- RbTlIn2I2Cl2 [P2/m]: optB88-vdW (remark: doubtful: the cell and its end members may not have kept one structure) energy of mixing ΔE$_{mix}$ (reference states: RbTlIn$_{2}$I$_{4}$ and RbTlIn$_{2}$Cl$_{4}$, both in space group P2/m) 60.26 meV atom⁻¹